Computed values

## α-Ge, Te substitutional, under the most favorable growth conditions for the defect
r²SCAN with HSE06 band edges results
E$_{form}$ at the VBM (q = +2): 1.29 eV
E$_{form}$ at the VBM (q = +1): 1.71 eV
E$_{form}$ at the VBM (q = 0): 2.44 eV
E$_{form}$ at the VBM (q = -1): 3.60 eV
E$_{form}$ at the VBM (q = -2): 4.54 eV

## PdZnLa$_{2}$O$_{6}$ (space group #14), Zr substituting for La, in equilibrium with the host's decomposition products
r²SCAN with HSE06 band edges results
remark: further charges may be stable
E$_{form}$ at the VBM (q = +1): 0.24 eV